We ran r²SCAN+rVV10 on the reaction GaMe3 → GaMe2* + Me* (dissociative adsorption) on bare Ge(100), with buckled dimers (p(2×2)) (1.28 nm² cell) and found that its zero-point correction to the adsorption energy before reaction is 0.05 eV and its zero-point correction to the reaction energy (from the separated reactants to the product) is 0.07 eV. When the reaction N-H* + MnCp2 → N-Mn(C5H5)* + CpH (first ligand exchange) on β-Si3N4(0001) with 6.0 NH2 and 6.0 NH per nm² (1.50 nm² cell) is calculated with r²SCAN+rVV10 (remark: a bond of the adsorbed molecule has already changed), the zero-point correction to the adsorption energy before reaction is 0.03 eV.